Simulation summary

With r²SCAN, we obtain for C incorporated on Ge or Si sites at the boundary between the Ge layer and the underlying Si(111) (0.65·10¹⁴ at./cm²) a dopant segregation energy (interface minus Si bulk) of -0.05 eV and a dopant segregation energy (interface minus Ge bulk) of -0.20 eV.